Task: estimate the PBE+rVV10L result for a (11$\bar{2}$0) slab of InAlPAs [R3m, rhombohedral] (t$_{film}$ = 6.1 Å).
Answer: calculated smallest direct gap 0.461 eV

Q: What does PW91 give for a two-dimensional crystal of alpha-PbO (1-layer-thick film)?
A: The ionization potential is 4.64 eV.